tetragonal TiNi4P2 (P42/mnm), Te incorporated on the P sublattice, 1/8 substitution | PBEsol+DMFT | largest local d moment surviving at long times in the paramagnet 0.233 μB | instantaneous d-shell moment (maximum over sites) 1.645 μB
Mg5Rh4In (P4/mmm), (110) surface, 4.4 Å film | r2SCAN meta-GGA | DOS within ~0.2 eV of EF 1.080 states/eV per atom
Al2SnI6 (R3) | HSE06+D3 | lattice parameter along the a axis 7.456 Å | unit cell dimension c 24.28 Å | density 3.980 g cm⁻³ | average nearest-neighbor distance 2.644 Å | ⟨dNN⟩ for I 2.598 Å
orthorhombic HfZrCoNi (Amm2) | PET-OMat-S (machine-learned potential) | E_form -0.45 eV atom⁻¹